{"compound": "InMgPdSb3", "space_group": "P3m1", "method": "r²SCAN+rVV10", "E_f [eV per atom]": -0.37}
{"compound": "caesium hexafluoronickelate(IV)", "space_group": "Fm-3m", "method": "DFT-HSE06", "E_f [eV per atom]": -2.36}
{"compound": "BeFeMn2", "space_group": "Imm2", "method": "DFT-r2SCAN", "E_f [eV per atom]": 0.04}
{"compound": "FeF3", "space_group": "P2221", "method": "r²SCAN+U", "E_f [eV per atom]": -2.51, "lab value": "FeF3 (trigonal, R-3c): formation enthalpy = -1042 kJ/mol"}
{"compound": "N5PrWZn3", "space_group": "P2_1", "method": "DFT-r2SCAN", "E_f [eV per atom]": -0.58}
{"compound": "TmSb", "space_group": "Fm-3m", "method": "DFT-r2SCAN", "E_f [eV per atom]": -1.32}
{"compound": "MgOs2O6", "space_group": "Pnn2", "method": "DFT-HSE06", "E_f [eV per atom]": -1.33}
{"compound": "copper(II) metaborate", "space_group": "R-3", "method": "r²SCAN+U", "E_f [eV per atom]": -2.03}